{"compound": "FeB-type LaSi", "space_group": "Pnma, No. 62", "method": "r2SCAN", "energy of formation [eV per atom]": -0.80, "expt.": "formation enthalpy = -130 kJ/mol, or -0.65 eV/atom (298 K)"}
{"compound": "MnNiP2O7", "space_group": "C2, No. 5", "system": "at 300 K", "method": "r2SCAN+U", "heat capacity weighted anharmonic linewidth percent of frequency": 5.4}
{"compound": "β-TiBa2O4", "system": "chlorine-for-oxygen substitution (ClO), site 4e at 0.14 0.68 0.64, in the growth that favours it most", "method": "r2SCAN with HSE06 band edges", "remark": "further charges may be stable", "formation energy with Fermi level at valence band top (charge +1) [eV]": -2.18}
{"compound": "tetragonal Pd4Se(100) on tetragonal InGaP2(100) [zincblende (110)]", "method": "r2SCAN+rVV10", "interface dipole [eV]": 0.48}
{"compound": "LaBa2SbO6", "space_group": "R-3, No. 148", "system": "manganese-for-antimony substitution (MnSb), in the growth that favours it most", "method": "r2SCAN with HSE06 band edges", "formation energy with Fermi level at valence band top (charge +2) [eV]": 0.00, "formation energy with Fermi level at valence band top (charge +1) [eV]": 0.68, "formation energy with Fermi level at valence band top (charge 0) [eV]": 1.65, "formation energy with Fermi level at valence band top (charge -1) [eV]": 2.79}
{"compound": "Ti3Ni2Au", "space_group": "P-3m1", "method": "r2SCAN", "field gradient Vzz (Au) [×10²¹ V/m²]": -3.23, "field gradient's asymmetry (Au)": 0.00}
{"compound": "IrRhP6", "space_group": "C2/m, No. 12", "method": "r2SCAN", "field gradient Vzz (Ir) [×10²¹ V/m²]": -4.06, "field gradient's asymmetry (Ir)": 0.23, "quadrupole coupling size (Ir) [MHz]": 80.0, "highest NQR line (Ir) [MHz]": 40.4}
{"compound": "IrRhGe2", "space_group": "Pmn21, No. 31", "system": "193Ir nuclear gamma resonance (NGR) spectrum", "method": "r2SCAN", "quadrupole splitting (Ir) [mm/s]": 3.31, "field gradient Vzz (Ir) [×10²¹ V/m²]": 20.8, "field gradient's asymmetry (Ir)": 0.43}